Calculated properties

r²SCAN run on Ho3Cu4Sn4 (space group C2/m) finished: plasma energy ħω_p (r2SCAN) = 3.17 eV, ρ(300 K) for 8 nm × 8 nm wire from r2SCAN = 33.8 μΩ-cm, phonon contribution to the resistivity at 77 K (Ziman formula, r2SCAN meta-GGA) = 4.35 μΩ-cm, Drude relaxation time at 300 K (r2SCAN) = 21.8 fs, temperature coefficient of the phonon-limited resistivity at 300 K in r2SCAN = 0.348 % per K, maximum-to-minimum directional resistivity ratio = 2.36
r²SCAN run on trigonal Sc₂NCl₂ (space group P3̄m1, #164) finished: plasma energy ħω_p (r2SCAN) = 3.29 eV, ρ(300 K) for 8 nm × 8 nm wire from r2SCAN = 37.8 μΩ-cm, phonon contribution to the electrical resistivity at 77 K (Ziman formula) = 2.59 μΩ-cm, Drude relaxation time at 300 K (r2SCAN) = 11.3 fs, temperature coefficient of the phonon-limited resistivity at 300 K in r2SCAN = 0.436 % per K, resistivity anisotropy ρ_max/ρ_min (r2SCAN) = 79.97